compound, symmetry, system, functional, remark, result
trigonal Ge₂Sb₂Se₅, "P3̄m1, #164", -, r2SCAN+SOC, "The undoped crystal's own electrons and holes change the coefficient by 10 μV/K or more up to 10¹⁸ per cm³ at 600 K and up to 10¹⁹ at 900 K, and the second set's often at heavier doping and lower temperature too. Those values hang on the gap, and on giving electrons and holes the same relaxation time. r2SCAN usually makes a gap too narrow. HSE06 gives these bands a gap of 0.38 eV", ratio of a-axis electrical conductivity to relaxation time at room temperature without doping 0.0052 ×10¹⁸ per Ω m s; ratio of a-axis electrical conductivity to relaxation time at 600 K without doping 0.24 ×10¹⁸ per Ω m s; ratio of a-axis electrical conductivity to relaxation time at 900 K without doping 1.3 ×10¹⁸ per Ω m s; ratio of c-axis electrical conductivity to relaxation time at room temperature without doping 0.0017 ×10¹⁸ per Ω m s; ratio of c-axis electrical conductivity to relaxation time at 600 K without doping 0.086 ×10¹⁸ per Ω m s; ratio of c-axis electrical conductivity to relaxation time at 900 K without doping 0.56 ×10¹⁸ per Ω m s
CaCrB3O7, Cmme, at 600 K, r2SCAN+U, -, κL 5.5 W m-1 K-1; isotopically pure lattice thermal conductivity 5.5 W m-1 K-1; lattice thermal conductivity at a grain size of 100 nm 4.7 W m-1 K-1; lattice thermal diffusivity 1.4 mm²/s; ρc_v 3.92 MJ/(m³ K); heat-capacity-weighted anharmonic phonon linewidth as a percentage of frequency 2.9
AgInGa4Te8, C2, -, r2SCAN+SOC, "The undoped crystal's own electrons and holes change the coefficient by 10 μV/K or more up to 10¹⁸ per cm³ at 600 K and up to 10¹⁹ at 900 K, and the second set's often at heavier doping and lower temperature too. Those values, of which some even have their sign reversed, hang on the gap, and on giving electrons and holes the same relaxation time. r2SCAN usually makes a gap too narrow. HSE06 gives these bands a gap of 0.75 eV", thermoelectric power of the undoped crystal along its least conducting principal axis at room temperature -392 μV/K; thermoelectric power of the undoped crystal along its least conducting principal axis at 600 K -216 μV/K; thermoelectric power of the undoped crystal along its least conducting principal axis at 900 K -151 μV/K
CsTiBr3, C2/m, at 300 K, r2SCAN+U+rVV10, -, a-axis phonon thermal conductivity κph 0.44 W m-1 K-1; LTC along the b-axis 0.47 W m-1 K-1; κ_lat (c axis) 1.6 W m-1 K-1
orthorhombic BaTiO₃ (barium titanate), "C222₁, #20", p-type conduction, r2SCAN+SOC, -, absolute Seebeck coefficient S(T = 600 K) at doping level N = 1e+18 cm⁻³ 734 μV/K; absolute Seebeck coefficient S(T = 600 K) at doping level N = 1e+19 cm⁻³ 536 μV/K; absolute Seebeck coefficient S(T = 600 K) at doping level N = 1e+20 cm⁻³ 342 μV/K; absolute Seebeck coefficient S(T = 600 K) at doping level N = 1e+21 cm⁻³ 177 μV/K
monoclinic TeSeO, "P2₁/m, #11", -, r2SCAN+rVV10, -, V/N 20.6 Å³ per atom
SrTiTeO6, P-31c, -, r2SCAN, -, high-frequency dielectric constant 3.74; ionic dielectric constant 8.92; RI 1.93; optical birefringence 0.304; sub-gap reflectivity R 0.101; electronic polarizability αe 14.3 Å³ per formula unit
monoclinic Y₂WO₆ (yttrium oxytungstate), "P2/c, #13", -, r2SCAN, -, high-frequency dielectric constant 4.48; ionic dielectric constant 15.4; RI 2.12; optical birefringence 0.098; sub-gap reflectivity R 0.128; electronic polarizability αe 14.4 Å³ per formula unit
tetragonal ordered Hf₀.₅Zr₀.₅SiO₄, "I4̄m2, #119", -, r2SCAN, signs depend on the cell's orientation, electronic part of the linear electro-optic coefficient r51 0.01 pm/V; electronic part of the linear electro-optic coefficient r13 0.02 pm/V
trechmannite AgAsS₂, -, electrons in the conduction band, r2SCAN+SOC, -, absolute Seebeck coefficient S(T = 300 K) at doping level N = 1e+18 cm⁻³ -677 μV/K; absolute Seebeck coefficient S(T = 300 K) at doping level N = 1e+19 cm⁻³ -478 μV/K; absolute Seebeck coefficient S(T = 300 K) at doping level N = 1e+20 cm⁻³ -280 μV/K; absolute Seebeck coefficient S(T = 300 K) at doping level N = 1e+21 cm⁻³ -80 μV/K
monoclinic ordered CaTe₀.₅Se₀.₂₅S₀.₂₅, "P2/m, #10", p-type conduction, HSE06+SOC, -, absolute Seebeck coefficient S(T = 900 K) at doping level N = 1e+18 cm⁻³ 559 μV/K; absolute Seebeck coefficient S(T = 900 K) at doping level N = 1e+19 cm⁻³ 363 μV/K; absolute Seebeck coefficient S(T = 900 K) at doping level N = 1e+20 cm⁻³ 187 μV/K; absolute Seebeck coefficient S(T = 900 K) at doping level N = 1e+21 cm⁻³ 78 μV/K
orthorhombic ordered BaTe₀.₇₅S₀.₂₅, "Pmmm, #47", -, r2SCAN+rVV10, -, average phonon frequency of the Ba atoms 82 cm-1; average phonon frequency of the Te atoms 87 cm-1; average phonon frequency of the S atoms 141 cm-1